* InGaZnO4 (amorphous, low density, 4.75 g/cm³), O atom (bonded to 1 In and 2 Ga at 1.81 to 2.39 Å), defect-free, melt-quenched sample 2: r2SCAN meta-GGA (remark: such values missed their lab check; a learned potential made the glass) C_Q (e²qQ/h) of ¹⁷O 5.43 MHz, quadrupolar asymmetry parameter η_Q 0.66
* amorphous In-Ga-Zn oxide (In:Ga:Zn = 2:1:1), O atom (bonded to 1 In and 2 Ga; 2.87 Å from the defect) at an O vacancy (charge 0; the missing O was bonded to 1 In, 1 Ga and 1 Zn; nearest metals Ga at 1.5 Å, In at 1.7 Å, Zn at 2.0 Å, Ga at 3.1 Å and Zn at 3.5 Å): r2SCAN meta-GGA (remark: such values missed their lab check; a learned potential made the glass) C_Q (e²qQ/h) of ¹⁷O 5.75 MHz, quadrupolar asymmetry parameter η_Q 0.48
* amorphous InGaZnO_x (In/Ga/Zn molar ratio 3/1/2), O atom (bonded to 2 In and 1 Ga at 1.90 to 2.22 Å), defect-free, melt-quenched sample 5: HSE06 on r²SCAN geometries (remark: such values missed their lab check; a learned potential made the glass; the sign means little, as η is near 1) C_Q (e²qQ/h) of ¹⁷O -3.43 MHz
* amorphous In-Ga oxide (In:Ga = 3:1), O atom (bonded to 1 In and 2 Ga; 2.91 Å from the defect) at an O vacancy (charge +2; the missing O was bonded to 1 In and 2 Ga; nearest metals Ga at 2.1 Å, In at 2.3 Å, Ga at 2.8 Å, In at 3.4 Å and Ga at 3.4 Å): r2SCAN meta-GGA (remark: such values missed their lab check; a learned potential made the glass; includes a lasting rearrangement of the glass; the sign means little, as η is near 1) C_Q (e²qQ/h) of ¹⁷O -4.74 MHz, quadrupolar asymmetry parameter η_Q 0.93
* amorphous In-Ga oxide (In:Ga = 1:2), O atom (bonded to 1 In and 2 Ga; 2.41 Å from the defect) at interstitial H (charge +1; as a hydroxyl; nearest metals Ga at 2.4 Å, Ga at 2.4 Å, Ga at 2.7 Å, Ga at 2.8 Å and Ga at 3.0 Å): r2SCAN meta-GGA (remark: such values missed their lab check; a learned potential made the glass; includes a lasting rearrangement of the glass) C_Q (e²qQ/h) of ¹⁷O 5.64 MHz, quadrupolar asymmetry parameter η_Q 0.46
* amorphous InGaZnO_x (In/Ga/Zn molar ratio 1/3/6), O atom (bonded to 1 Ga and 2 Zn; 3.16 Å from the defect) at an O vacancy (charge 0; the missing O was bonded to 1 Ga and 3 Zn; nearest metals Zn at 2.1 Å, Zn at 2.1 Å, Zn at 2.5 Å, Ga at 2.6 Å and Ga at 3.1 Å): LAK on r²SCAN geometries (remark: such values missed their lab check; a learned potential made the glass) C_Q (e²qQ/h) of ¹⁷O 5.36 MHz
* amorphous InGaZnO_x (In/Ga/Zn molar ratio 3/1/1), O atom (bonded to 3 In at 2.05 to 2.11 Å), defect-free, melt-quenched sample 1: LAK on r²SCAN geometries (remark: such values missed their lab check; a learned potential made the glass) C_Q (e²qQ/h) of ¹⁷O 5.58 MHz
* amorphous In-Ga-Zn oxide (In:Ga:Zn = 2:1:2), O atom (bonded to 2 In and 1 Ga; 3.36 Å from the defect) at an O vacancy holding one H (charge +1; as H on metal; the missing O was bonded to 3 In; nearest metals In at 2.1 Å, In at 2.1 Å, In at 2.6 Å, In at 3.3 Å and Zn at 3.5 Å): HSE06 on r²SCAN geometries (remark: such values missed their lab check; a learned potential made the glass; the sign means little, as η is near 1) C_Q (e²qQ/h) of ¹⁷O 3.68 MHz
* amorphous InGaZnO_x (In/Ga/Zn molar ratio 1/1/4), O atom (bonded to 4 Zn at 1.89 to 2.19 Å), defect-free, melt-quenched sample 3: r2SCAN meta-GGA (remark: such values missed their lab check; a learned potential made the glass; the sign means little, as η is near 1) C_Q (e²qQ/h) of ¹⁷O -2.68 MHz, quadrupolar asymmetry parameter η_Q 0.92
* amorphous In-Ga-Zn oxide (In:Ga:Zn = 1:2:1), O atom (bonded to 1 In and 2 Ga; to 2 In and 1 Ga without the defect; 1.48 Å from the defect) at an O vacancy (charge +2; the missing O was bonded to 1 In and 2 Ga; nearest metals Ga at 2.0 Å, In at 2.4 Å, Ga at 2.6 Å, Zn at 2.6 Å and In at 3.2 Å): LAK on r²SCAN geometries (remark: such values missed their lab check; a learned potential made the glass; includes a lasting rearrangement of the glass) C_Q (e²qQ/h) of ¹⁷O 5.11 MHz
* amorphous InGaZnO_x (In/Ga/Zn molar ratio 2/2/1), O atom (bonded to 1 In and 2 Ga; 2.90 Å from the defect) at interstitial H (charge +1; as a hydroxyl; nearest metals Ga at 2.4 Å, Zn at 2.6 Å, In at 2.7 Å, Ga at 2.8 Å and In at 2.9 Å): HSE06 on r²SCAN geometries (remark: such values missed their lab check; a learned potential made the glass) C_Q (e²qQ/h) of ¹⁷O 5.48 MHz
* amorphous In2O3, O atom (bonded to 4 In at 2.10 to 2.30 Å), defect-free, melt-quenched sample 4: LAK on r²SCAN geometries (remark: such values missed their lab check; a learned potential made the glass) C_Q (e²qQ/h) of ¹⁷O 2.02 MHz